ordered ZnS0.4Se0.6 (Imm2, no. 44)
functional: DFT-r2SCAN
lattice parameter a: 3.927 Å
lattice parameter b: 19.64 Å
c-axis lattice parameter: 5.552 Å
mass per unit volume: 4.870 g/cm3
average nearest-neighbor distance: 2.371 Å
minimum first-shell coordination distance d_min of S: 2.333 Å